{"compound": "ZnTe2O5", "space_group": "Pbcn", "method": "r²SCAN", "atomic volume [A^3/atom]": 14.7}
{"compound": "SnMgSeTe", "space_group": "R3m", "method": "PBEsol", "heat of formation [eV/atom]": -0.66}